Calculated properties

β-Si₃N₄, Agᵢ, charge -2, spin 1/2, about Cs symmetry, nucleus: Ag with 6 N at 2.55 to 2.89 Å and 5 Si at 2.63 to 2.92 Å, part of the defect, 2.7 Å from the atom with the most spin by r2SCAN on HSE06 geometries (remark: transition-metal guests' couplings missed their lab check; this charge is never the stable one) -> axial ¹⁰⁷Ag hyperfine coupling b (A∥ = a + 2b) 2.97 MHz